Simulation summary

Compound	Symmetry	Theory	Remark	Mean nearest-neighbour (NN) distance of titanium for a coordination number of 5 [Å]	Mean nearest-neighbour (NN) distance of iron for a coordination number of 5 [Å]
Ti2Fe3S4	Cm, no. 8	r2SCAN meta-GGA	doubtful	2.486	2.457